We ran rev-vdW-DF2 on InGaO2 (P6_3/mmc) and found that its formation enthalpy is -1.59 eV per atom.

When silver hydrogen difluoride (R-3m) is calculated with r2SCAN+D4, the formation enthalpy is -1.40 eV per atom.

We ran GGA-PBE on nickel monoaluminide (Amm2) (initial symmetry Pm) and found that its formation enthalpy is -0.47 eV per atom. Measurements on NiAl (Pm-3m) find a formation enthalpy of -117 kJ/mol, or -0.606 eV/atom.

When SrGd2Pd6P6 (Immm) is calculated with PBE+U, the formation enthalpy is -0.91 eV per atom.

When Hg4S2SeTe (P3m1) is calculated with GGA-PBE (remark: doubtful: it includes the strain energy of another functional's geometry), the formation enthalpy is -0.11 eV per atom.

When Ge2ZrTiO6 (Pmm2) is calculated with r²SCAN (remark: doubtful: it includes the strain energy of another functional's geometry), the formation enthalpy is -2.38 eV per atom.

We ran r²SCAN on SnIn2Se4 (I-4m2) and found that its formation enthalpy is -0.49 eV per atom.

We ran GGA-PBEsol on FeCo4Ni (P3m1) and found that its formation enthalpy is 0.01 eV per atom.

We ran r²SCAN on HfTiN2 (C2/m) (C2/m-ordered) and found that its formation enthalpy is -1.97 eV per atom.

We ran GGA-PBEsol on Pt3Co2Al5 (C2/m) (remark: doubtful: it includes the strain energy of another functional's geometry) and found that its formation enthalpy is -0.79 eV per atom.

We ran MACE-MPA-0 (machine-learned potential) on Ir4SiGe3 (I4mm) and found that its formation enthalpy is -0.19 eV per atom.

When CSiO4 (F-43m) is calculated with r²SCAN (remark: doubtful: it includes the strain energy of another functional's geometry), the formation enthalpy is -1.72 eV per atom.